Calculated properties

With rev-vdW-DF2 on r²SCAN+rVV10 geometries, we obtain for the reaction Si-O + H2O → Si-OH + H-O of one molecule with one Si-O bond in Zn2SiO4 in the amorphous state (attack at Si with 4 O nearest neighbors, breaking a typical 1.65 Å bond to O, which has 1 Si and 2 Zn neighbors and bond angles of 117° and 134° with that bond) (remark: the same calculation in r2SCAN+rVV10 missed its lab check on reaction energies; a learned potential made the glass; other bonds change too; the search is unsure in glasses with a metal) a ΔE_rxn (vs. free molecule + empty glass, negative = favourable) of 0.59 eV. Calculations on P on Si's site next to interstitial H in 4H-SiC (space group P63mc) (on the hexagonal site of Si, net spin 1 μB at charge +1 and 0 μB at charge 0, in a metastable form at charge +1) with r²SCAN (remark: one charge is never the lowest (negative U); the carrier changes its orbital on the way; such barriers missed their lab check, and real ones can be far lower) yield a classical electron capture barrier at charge +1 from the configuration coordinate diagram of 1.89 eV, a Marcus electron-capture barrier, q = +1 of 1.04 eV, a classical activation energy for hole capture at charge 0, from the CC diagram of 0.07 eV and a Marcus hole-capture barrier, q = 0 of 0.05 eV.